DFT results

hydrolysis of the Si-Si bond in SiF3-SiH2OH (a cluster model of silicon) in aqueous solution, microsolvated by 3 additional waters, in pure water, associative channel, not the lowest located; r²SCAN-D4/SMD//B3LYP-D4 (remark: this method missed its lab check); Gibbs energy barrier at 25 °C (largest rise from the reactants or any minimum reached first): 82.6 kJ/mol
GeF3-NHGe(OH)3 + H3O⁺ acid hydrolysis reaction (aq, Ge–N cleavage, cluster model of oxidized Ge nitride surface), 3 additional explicit water molecules, 1 M etchant, associative mechanism; r²SCAN-D4/SMD//B3LYP-D4 (remark: this method missed its lab check; probably too high, as the hydronium must stay beside the bond); Gibbs energy barrier at 25 °C (largest rise from the reactants or any minimum reached first, even off the path): 56.7 kJ/mol; log10 of the Eyring rate per bond in s⁻¹ (25 °C, 1 mol/L of etchant): 2.9
oxidative reaction of CH3C(O)OOH with the Ge–Ge linkage of Ge(OH)F2–GeH3 (a molecular model of germanium) in aqueous medium, microsolvated by 3 additional H2O, etchant at 1 M, multistep oxidative route, not the lowest identified; LC-ωPBE-D3(BJ)/SMD//B3LYP-D4 (remark: this method missed its lab check; ωB97M-V's barriers for Ge and SiGe are far above those from measured etch rates); Gibbs energy barrier at 25 °C (largest rise from the reactants or any minimum reached first): 123.0 kJ/mol
Si–H bond cleavage in the silicon cluster model Si(SiH3)(OH)2-H by NH2O⁻ in aqueous solution, 3 additional explicit water molecules, 1 M etchant, associative mechanism; ωB97M-V/SMD//B3LYP-D4 (remark: this method missed its lab check; a lower path may exist); Gibbs energy barrier at 25 °C (largest rise from the reactants or any minimum reached first): 65.3 kJ/mol; log10 of the Eyring rate per bond in s⁻¹ (25 °C, 1 mol/L of etchant): 1.4; log10 of the second-order Eyring rate constant per bond in L mol⁻¹ s⁻¹ (25 °C, dilute limit): 6.0